Simulation summary

r2SCAN+D3(BJ)-ATM predicts that a neutral vacancy on the Zr sublattice in PbFCl-type ZrOS (24 atoms per supercell) (remark: doubtful: the moment doesn't fit the electron count, so bands are partly filled on this k-mesh) has a net spin moment of the cell of 0.741 μB and a largest spin moment on one atom of 0.419 μB. HSE06 predicts that a neutral vacancy on the Si sublattice (site 1 of 2) in CaZnSi2N4 (space group I-4) (40-atom supercell, referenced to the pure elements) (remark: doubtful: it includes the strain energy of another functional's geometry) has a defect formation energy of 9.90 eV. LDA predicts that a (110) film of La3CuO6 (about 10 Å thick (on the ordered crystal's own axes), with S for the outermost O) has a computed smallest direct gap of 0.505 eV. r2SCAN+SOC predicts that a neutral vacancy on the C sublattice in HfRu3C (space group Pm-3m) (40-atom supercell, referenced to the pure elements) has a defect formation energy of 0.39 eV.